First-principles data

Q: What does B3LYP-D4/C-PCM give for the first transition state for cleavage of the Si-N bond in the silicon nitride cluster model SiF3-NHSiH3 by aqueous OH⁻ (2 further explicit waters, etchant at 1 mol/L, associative path; at this point: Si-O forms and H transfer)?
A: The Si-N distance (bond to the leaving group) is 1.659 Å, the magnitude of the imaginary frequency is 58 cm-1, the Si-O distance (forming bond) is 2.934 Å and the angle between the forming bond and the bond to the leaving group is 80 degrees.